First-principles data

bare m-HfO2(-111) surface, one impact of a neutral 25 eV He atom, incident along the normal, on a line that passes 0.80 Å from O 1.2 Å below the top and 1.59 Å from Hf 1.2 Å below the top, slab at 0 K by r2SCAN molecular dynamics (remark: not checked against measurements; one trajectory, not a mean) → relaxed depth of the remaining He relative to the host's highest atom, positive below 3.0 Å, distance from the He that stays to the nearest O atom (after relaxing) 2.14 Å, number of the slab's original bonds that stay broken between surviving atoms after relaxing 0.00